{"compound": "LuGaO3", "space_group": "P63/mmc", "system": "on the lattice of LuAlO3", "method": "DFT-PBE", "hole mass (harmonic mean over directions) [m_e]": 1.178}
{"compound": "cobalt zirconium vanadium germanide Co6ZrVGe5", "space_group": "No. 187", "method": "DFT-PBEsol", "volume [Å³/atom]": 12.7}